Relaxed structures from a DFT study of the aqueous cleavage of the Ge-Si bond of Ge(SiH3)(OH)2-SiH3 (a cluster model of SiGe) by HF; 2 further explicit waters

They can include metastable forms and fragments. Learned potentials proposed many of the starting structures.

The reactants' complex (1 F, 1 Ge, 13 H, 4 O and 2 Si atoms, singlet), relaxed in B3LYP-D4 in a continuum of water:
21
pbc="F F F"
O -0.694 1.569 0.077
Ge 0.293 0.299 -0.81
O 1.212 -0.588 0.513
Si 2.008 1.339 -2.137
Si -1.388 -1.173 -1.696
F 3.016 0.468 1.765
O -2.188 0.383 2.061
O -0.579 -1.826 2.087
H 2.266 0.041 1.251
H 0.605 -1.091 1.127
H 2.929 0.285 -2.627
H 2.739 2.314 -1.292
H 1.363 2.03 -3.279
H -2.399 -1.44 -0.646
H -0.735 -2.436 -2.117
H -2.024 -0.517 -2.865
H -0.158 2.313 0.397
H -3.067 0.208 1.691
H -1.706 0.876 1.353
H -1.222 -1.074 2.153
H -0.272 -1.979 2.993

The products' complex (1 F, 1 Ge, 13 H, 4 O and 2 Si atoms, singlet), relaxed in B3LYP-D4 in a continuum of water:
21
pbc="F F F"
O 1.75 -0.207 1.14
Ge 1.318 -0.728 -0.491
O -0.454 -1.043 -0.456
Si 2.167 0.653 -2.255
Si -1.675 2.052 -0.802
F 1.989 -2.39 -0.651
O 0.329 -1.244 3.179
O -2.018 -1.206 1.778
H -0.547 2.072 0.159
H -0.828 -1.264 -1.325
H 1.512 0.201 -3.502
H 3.632 0.453 -2.3
H 1.812 2.05 -1.923
H -2.163 3.44 -1.008
H -2.781 1.221 -0.269
H -1.211 1.507 -2.102
H -2.505 -0.374 1.876
H 1.236 -0.641 1.878
H -0.575 -1.266 2.774
H 0.542 -2.169 3.376
H -1.53 -1.117 0.925

An intermediate (1 F, 1 Ge, 13 H, 4 O and 2 Si atoms, singlet), relaxed in B3LYP-D4 in a continuum of water:
21
pbc="F F F"
O -0.124 -0.794 0.432
Ge 0.787 -0.244 -1
O 1.941 0.957 -0.314
Si -0.479 0.362 -2.94
Si -3.227 -0.367 -0.089
F 1.857 -1.641 -1.339
O 2.748 0.8 2.255
O 0.792 -0.681 2.75
H 0.376 -0.763 1.782
H 2.495 1.391 -0.984
H -1.222 -0.846 -3.355
H 0.489 0.795 -3.973
H -1.376 1.463 -2.531
H -3.79 1.037 0.076
H -4.245 -1.116 0.759
H -3.812 -0.677 -1.459
H -1.175 -0.673 0.296
H 2.544 0.951 1.295
H 2.684 1.671 2.681
H 1.638 -0.061 2.633
H 1.099 -1.563 3.025

An intermediate (1 F, 1 Ge, 13 H, 4 O and 2 Si atoms, singlet), relaxed in B3LYP-D4 in a continuum of water:
21
pbc="F F F"
O -0.784 0.733 1.316
Ge 0.623 0.739 -0.073
O 1.062 -1.045 0.469
Si -0.23 0.154 -2.228
Si 2.545 1.952 0.679
F -0.225 2.551 -0.349
O -2.501 -1.126 1.078
O -0.768 -2.964 0.197
H -1.252 1.586 1.242
H 1.456 -1.096 1.354
H 0.174 -1.217 -2.63
H 0.269 1.129 -3.229
H -1.712 0.232 -2.164
H 3.638 1.036 1.098
H 2.144 2.799 1.83
H 3.025 2.816 -0.428
H -1.968 -1.876 0.693
H -1.496 -0.02 1.223
H -3.153 -0.892 0.399
H -0.817 -3.199 -0.741
H -0.029 -2.292 0.265
